4H-SiC (P63mc), Ni on C's site, 4H polytype, quasi-cubic (k) C site, charge +2, Ni relaxed off the site, like an interstitial beside a vacancy | r2SCAN | Ni–Si distance (4th nearest Si among the neighbors of Ni and of its original site) 3.31 angstrom | radial force constant for the 4th shortest Ni–Si contact (counting Si atoms neighbouring Ni or its unrelaxed site) -1.8 eV/Å²